PBEsol predicts that orthorhombic GaAlN2 [No. 31] (remark: without LO-TO splitting) has a highest zone-center phonon frequency of 714 cm-1.
PBEsol predicts that cubic Pb2ZrTiO6 [No. 225] has a formation energy of -2.47 eV/atom.
r2SCAN predicts that trigonal Pb3SeTe2 [No. 156] has a computed band gap of 0.88 eV.
LDA gives InGaN2 [P-4m2] (-0.5% biaxial strain in the (001) plane) (remark: without LO-TO splitting) a highest zone-center phonon frequency of 633 cm-1.
PBE gives TiSi2C3 [P3m1] a computed smallest direct gap of 1.181 eV.
PET-OMat-S (machine-learned potential) predicts that monoclinic ZrO2 [No. 14] (-1% biaxial strain parallel to (010)) has an energy relative to the unstrained cell of 1.737 meV/atom and a mean in-plane stress, positive in tension of -2.064 GPa.
PBE0@PBE predicts that a freestanding sheet of W2Se3Te (uniaxial strain of +0.75% in the sheet plane, transverse to the shortest primitive vector) (remark: doubtful) has an ionization energy of 5.73 eV.
PBEsol gives monoclinic TaNbC2 [No. 8] a shortest distance from C to its first shell of neighbours of 2.209 Å and a longest distance from C to its first shell of neighbours of 2.237 Å.
LDA gives a freestanding sheet of GaTe (biaxially strained in plane by +0.75%) an energy relative to the unstrained cell of 0.910 meV/atom and a mean in-plane stress, positive in tension of 0.609 N/m.
PBEsol gives rock-salt ZnS a density of 5.131 g/cm³, a mean distance to the nearest neighbour of 2.508 Å, a lattice constant a of 5.015 Å and a shortest distance from Zn to another atom of 2.508 Å. Measurements on ZnS (phase not stated) find a density of 4 g/cm³ (powder, typical pigment grade).
PBEsol gives Ge9C [Cm] a shortest distance from C to its first shell of neighbours of 2.011 Å and a longest distance from C to its first shell of neighbours of 2.189 Å.
PBEsol gives normal spinel MgGa2O4 a lattice constant a of 8.365 Å, a density of 5.169 g/cm³, a mean distance to the nearest neighbour of 1.981 Å, a shortest distance from Mg to its first shell of neighbours of 1.972 Å and a longest distance from Mg to its first shell of neighbours of 1.972 Å. As measured, MgGa2O4 (Fd-3m) has a = 8.3 Å (H1_1 (spinel type), diffraction) and a density of 5.298 g/cm³ (spinel, X-ray density).
revPBE predicts that FeSi [F-43m] (remark: doubtful: it includes the strain energy of another functional's geometry) has an energy relative to the P213 structure of 1215 meV/atom.
r2SCAN gives HfC [Fm-3m] (on the lattice of NbC) a density of states within about 0.2 eV of the Fermi level of 0.120 states/eV per atom.
PBE predicts that rhombohedral Cd5Sn [No. 155] has a formation energy of 0.05 eV/atom.
rev-vdW-DF2 predicts that triclinic W2NCl8 [No. 2] (+1% biaxial strain parallel to (001)) has a longest distance from Cl to its first shell of neighbours of 2.639 Å and a strain normal to the (001) plane of -0.281 %.
PBEsol predicts that orthorhombic HfZr3O8 [No. 47] has a computed smallest direct gap of 3.360 eV.
PBEsol gives delta′-NbN [P63/mmc] (+2.4% uniaxial strain along [0001], other dimensions held) a lowest optical phonon at the zone centre (negative if imaginary) of 171.2 cm⁻¹.
r2SCAN predicts that triclinic SnCdTeSe [No. 1] (same cell size and shape as SnGeTeSe) has a density of states within about 0.2 eV of the Fermi level of 0.180 states/eV per atom.
LDA gives orthorhombic Ni2OSBr2 [No. 25] (pressure: 4.5 GPa) a density of states within about 0.2 eV of the Fermi level of 0.560 states/eV per atom, a spin polarisation near the Fermi level of 9.37 % and a largest spin moment on one atom of 0.201 μB.
PET-MAD-S 1.6+D3(BJ) (machine-learned potential) gives orthorhombic B8N6PAs [No. 25] a volume of 11.0 Å³/atom.
PET-OMat-S (machine-learned potential) gives rhombohedral HgZn4S5 [No. 160] (remark: without LO-TO splitting) a highest zone-center phonon frequency of 327 cm-1.
r2SCAN predicts that galena (PbS) [No. 225] (pressure: 2 GPa) has a lattice constant a of 5.911 Å, a density of 7.695 g/cm³, a mean distance to the nearest neighbour of 2.955 Å, a shortest distance from Pb to its first shell of neighbours of 2.955 Å, a longest distance from Pb to its first shell of neighbours of 2.955 Å and a change in volume of -3.170 %. Measurements on PbS (galena, Fm-3m) find a = 5.926 Å (synthetic, undoped). Measurements on PbS (galena, Fm-3m) at ambient pressure find a density of 7.58 g/cm³ (298 K, approximate).
PET-MAD-S 1.6 (machine-learned potential) gives rhombohedral MgSnPAs [No. 160] a shear modulus (Hill average) of 21.14 GPa, a Young's modulus (Hill average) of 55.82 GPa, an elastic constant C11 of 86.99 GPa, an elastic constant C12 of 43.70 GPa, an elastic constant C13 of 29.60 GPa and an elastic constant C33 of 87.10 GPa.